initially clean W(110) with 3.5 H atoms added per nm², recoil ejection of W from the surface, W kicked along the outward surface normal with 11.21 eV, bonded by 10 W-W and 1 W-H bonds, 1.06 Å beneath the topmost atom, 0.85 nm² supercell, T = 0 K, single trajectory; r²SCAN molecular dynamics; W restoring force (t = 162.07 fs) 1.20 eV/Å; W restoring force (t = 209.6 fs) 0.57 eV/Å; W restoring force (t = 264.87 fs) 0.24 eV/Å